Compound, Symmetry, Method, Result
Sc2TaCo3, Cmmm, DFT-r2SCAN, logarithmic volume derivative of the magnetic moment 1.48; bulk modulus 136 GPa
Sc2LiSbO6, "R3, #146", DFT-r2SCAN, energy separation ΔE to the next valence band 0.00 eV